Simulation summary

When Pd6Ag3Ge (C2/m) is calculated with r2SCAN, the density is 10.98 g/cm3, the decomposition energy (negative if stable) is 31 meV/atom, the cohesive energy is 3.90 eV per atom and the total density of states (TDOS) at E_F is 0.41 per eV per atom.
When sodium iron double tungstate (NaFeW₂O₈) (No. 13) is calculated with r2SCAN+U, the density is 6.76 g/cm3 and the decomposition energy (negative if stable) is -15 meV/atom.
We ran r2SCAN on Y₂CoRu₃Si₄ (No. 115) and found that its density is 6.74 g/cm3, its decomposition energy (negative if stable) is 14 meV/atom, its cohesive energy is 5.95 eV per atom and its total density of states (TDOS) at E_F is 0.44 per eV per atom.
When Tl₃S₂ (No. 6) is calculated with r2SCAN+rVV10, the density is 7.72 g/cm3, the decomposition energy (negative if stable) is 18 meV/atom and the cohesive energy is 2.99 eV per atom.